compound & symmetry & method & magnetization M [μB per atom] \\
\hline
CsYbAuHg3 & P3m1 & GGA-PBEsol & 0.00 \\
Rb2Pt3S4 & Fmmm & r²SCAN & 0.00 \\
CaGa3 & Pm-3m & r²SCAN & 0.00 \\
LiCoAs & P4/nmm & r²SCAN & 0.00 \\
KAg3Se2 & C2/m & r2SCAN+rVV10 & 0.00 \\
KNaHF & R3m & r2SCAN+rVV10 & 0.00 \\
vulcanite (copper(II) telluride) & Pmmn & DFT-LDA & 0.00 \\